* O2_ads on nickel (111): detailed balance with unit sticking on r2SCAN+rVV10//rev-vdW-DF2 (remark: the same calculation in rev-vdW-DF2 missed its lab check on binding energies) log10 of the desorption rate constant in s⁻¹ at 200 °C -2.5, log10 of the desorption rate constant in s⁻¹ at 300 °C 0.8, log10 of the desorption rate constant in s⁻¹ at 400 °C 3.1
* Si(111), with one H on each top Si atom, etch step (*Si)SiF3 + HF(g) + H2O(g) → *SiH + H2O(g) + SiF4(g) (HF breaking the last Si-Si back bond, with H2O as the proton's relay), 1.15 nm² cell: r2SCAN+rVV10 (remark: not checked against measurements) E_coads (both molecules before reaction, negative when bound) -0.82 eV, overall reaction energy (isolated reactants to isolated products) -1.23 eV, ΔE (separated reactants → adsorbed products) -1.57 eV, total desorption energy of the two gaseous products 0.34 eV
* low-density amorphous InGaZnO4 (5.53 g/cm³), Zn atom (bonded to 4 O; 3.34 Å from the defect) at interstitial H (charge -1; as H on metal; nearest metals In at 1.9 Å, In at 2.0 Å, Zn at 2.2 Å, Ga at 3.2 Å and Zn at 3.3 Å): r2SCAN (remark: such values missed their lab check; a learned potential made the glass; usually not the lowest form at this charge) ⁶⁷Zn C_Q 42.2 MHz, quadrupolar asymmetry parameter ηQ 0.39
* the reaction SiF2I* → SiFI* + F* on Si-terminated IrSi(011) (axes b < a < c): RPBE//rev-vdW-DF2 (remark: not checked against measurements) ΔE_rxn (species adsorbed separately) -0.57 eV
* substitutional Cl at the O site in a-InGaZnO with In:Ga:Zn = 3:1:1, site: O, original neighbors: Zn 1.96 Å, Zn 2.06 Å, In 2.08 Å, Zn 2.14 Å, Fermi level: CBM, reference states: ½Cl2 and ½O2: HSE06 (relaxed in HSE06) (remark: a learned potential made the glass; not checked against measurements; one site in one model) E_form, charge state +1 1.01 eV
* N on O's site in amorphous Ga2O3, at an O site originally bonded to Ga at 1.83 Å, Ga at 1.91 Å, Ga at 1.92 Å: HISS (remark: a learned potential made the glass; not checked against measurements, and a related check on crystals missed; one site in one model) (1+/1-) defect level below the bottom of the conduction band 2.32 eV, (1+/1-) defect level above the top of the valence band 2.16 eV
* polar orthorhombic Pca2₁ ZrO2 with Al on an Zr site paired with a vacant O site at the 180° domain wall on (010), Pbca-like wall with tetragonal mode reversed and polar layers in registry, q = +1, defect pair at (0, 0, 0) and (0.25, -0.25, -0.25) in the nonpolar parent cell, 3-fold coordinated O site, one pair per 54 Å² of wall: HSE06 on r2SCAN+rVV10 geometries (remark: not checked against measurements; the defect partly reverses its neighbours; uncorrected for its images' field, which can attract the wall) energy of attraction between the defect and the domain wall (negative if they repel) -0.005 eV, absolute domain-to-domain energy difference of the defect 0.459 eV
* adsorbed H atom on CH3C-precovered Rh(111), CH3C precoverage 4.0 × 10¹⁴ cm⁻², supercell area of 1.01 nm²: rev-vdW-DF2 net Bader charge of the adsorbate -0.17 e, work function shift upon adsorption 0.02 eV, ω_max of the adsorbate (harmonic) 1120 cm-1